First-principles data

1. solute S at the asymmetric Σ75 (3 -4 0)/(2 -11 10) interface between two CsCl-type NiAl grains misoriented by 52.2°, lowest arrangement found, 3.25 solute atoms per nm²: r²SCAN (remark: not checked against measurements; the solute changed the boundary's structure) average segregation energy per solute atom relative to the most stable site in bulk NiAl (negative if bound) -4.69 eV